Compound, Symmetry, System, Theory, Result
orthorhombic Y2CrC2, "Pnma, orthorhombic", -, r2SCAN meta-GGA, cell volume per atom 16 Å³ per atom
orthorhombic TiGa3Si2, "Pmm2, orthorhombic", -, r2SCAN meta-GGA, cell volume per atom 17 Å³ per atom
orthorhombic TiIn2Ge, "Cmcm, orthorhombic", -, r2SCAN meta-GGA, crystal density 6.67 g/cm3; ΔE vs. competing phases 220 meV/atom; cohesive energy (E_coh) 3.45 eV atom⁻¹; DOS at the Fermi level 0.59 per eV per atom
PtOF2, P21212, -, r²SCAN+rVV10, magnetic moment per atom 0.0 μB per atom
orthorhombic Sr9La6Al6Tc4O35, "Immm, orthorhombic", -, r2SCAN meta-GGA, cell volume per atom 12 Å³ per atom
rhombohedral YScO2 (0001) surface, "R-3m, rhombohedral", -, r2SCAN meta-GGA, γ_surf 1.3 J/m2
orthorhombic Co2Ni4Si3, "Amm2, orthorhombic", -, r2SCAN meta-GGA, cell volume per atom 11 Å³ per atom
rhombohedral Fe3Co2Rh3, "R-3m, rhombohedral", -, r2SCAN meta-GGA, compression modulus 211 GPa
Cs2SiP2, Ibam, (110) surface, r2SCAN meta-GGA, γ_surf 0.1 J/m2
hexagonal ThTe2, "P-62m, hexagonal", -, GGA-PBEsol, compression modulus 72 GPa
hexagonal FeRhGe, "P-62m, hexagonal", -, r2SCAN meta-GGA, modulus of elasticity in shear 61 GPa; Young's modulus 165 GPa
Ca2B6O11, P4bm, -, HSE06 hybrid DFT, calculated E_gap 8.5 eV
monoclinic BaMgVF6, "P2_1, monoclinic", -, r²SCAN+U, magnetic moment per atom 0.0 μB per atom
Sr3Zn2O5, Ccce, -, r2SCAN meta-GGA, cell volume per atom 15 Å³ per atom
orthorhombic SrLuAgTe3, "Cmcm, orthorhombic", -, r²SCAN+rVV10, crystal density 6.99 g/cm3; ΔE vs. competing phases 18 meV/atom; cohesive energy (E_coh) 4.22 eV atom⁻¹
triclinic InReS3, "P-1, triclinic", -, r²SCAN+rVV10, crystal density 6.11 g/cm3; ΔE vs. competing phases 20 meV/atom; cohesive energy (E_coh) 4.64 eV atom⁻¹